Calculations on TaFeGa₅ (space group P4/mmm) with AM05 (remark: doubtful: the k-mesh, or the interpolation on it, may be too coarse) yield a N(E) within ~0.2 eV of E_F of 0.508 states/eV per atom.
With vdW-DF3-opt2, we obtain for NbAu2 (space group P6/mmm) (-1.5% biaxial strain in the (11-20) plane) a N(E) within ~0.2 eV of E_F of 0.327 states/eV per atom.
With DFT-r2SCAN, we obtain for CuPb₄S₂Te₃ (space group I4mm) a N(E) within ~0.2 eV of E_F of 0.369 states/eV per atom.
Calculations on Co₂HfSi₂ (space group I4/mmm) with DFT-PBEsol (remark: doubtful: the average over energy may be far from the value at the Fermi level itself, and can even change the other way) yield a N(E) within ~0.2 eV of E_F of 0.509 states/eV per atom.
With DFT-r2SCAN, we obtain for Ti₂MoCu₆ (space group P6/mmm) (4.5 GPa) a N(E) within ~0.2 eV of E_F of 0.353 states/eV per atom.
Calculations on Eu4Sb2O (space group I4/mmm) (+0.8% biaxial strain in the (001) plane) with DFT-r2SCAN (remark: doubtful: the average over energy may be far from the value at the Fermi level itself, and can even change the other way) yield a N(E) within ~0.2 eV of E_F of 0.370 states/eV per atom.
Calculations on GeSeTe (space group Immm) (at 1.5 GPa) with rVV10 yield a N(E) within ~0.2 eV of E_F of 0.363 states/eV per atom.
Calculations on LaCdIn₂Al₄ (space group P4/mmm) (uniaxial strain ∥ [110]: +3%, transverse dimensions constant) with DFT-r2SCAN yield a N(E) within ~0.2 eV of E_F of 0.347 states/eV per atom, a strain energy per atom of 4.522 meV/atom and a uniaxial tensile stress (negative in compression) of 2.022 GPa.
Calculations on RuCrP₂ (space group Pmc2₁) with DFT-PBEsol yield a N(E) within ~0.2 eV of E_F of 0.773 states/eV per atom.
Calculations on CrPd2Rh (space group P4/mmm) (on the lattice of CrNi2Rh) with DFT-PBEsol yield a N(E) within ~0.2 eV of E_F of 1.026 states/eV per atom, a mean Fermi velocity ⟨v_F⟩ of 3.440 10⁵ m/s, a DOS spin polarization near E_F of 44.56 % and a max. atomic spin moment m_s of 1.893 Bohr magnetons.
With DFT-PBEsol, we obtain for RuAg₂Cu₃ (space group P3m1) ((0001) plane strained biaxially by +1.2%) a N(E) within ~0.2 eV of E_F of 0.641 states/eV per atom, a DOS spin polarization near E_F of 1.62 % and a mean in-plane normal stress in the tension-positive convention of 3.750 GPa.
With DFT-PBEsol, we obtain for AlB2-type tantalum diboride (space group P6/mmm) (-1.5% uniaxial deformation along [0001]) a N(E) within ~0.2 eV of E_F of 0.311 states/eV per atom, a mean Fermi velocity ⟨v_F⟩ of 9.086 10⁵ m/s, a strain energy per atom of 2.510 meV/atom and a uniaxial tensile stress (negative in compression) of -5.842 GPa.